First-principles data

| compound | symmetry | system | method | calculated lowest direct bandgap [eV] |
|---|---|---|---|---|
| AgHg$_2$AlS$_4$ (silver mercury aluminum sulfide) | I$\bar{4}$2m, No. 121 | (100) surface plane, 11.5 Å thin film | HISS | 2.763 |
| (11$\bar{2}$0) ZnAlAsS surface | R3m, No. 160 | 5.9 Å thin film | hybrid DFT (HSE06) | 1.892 |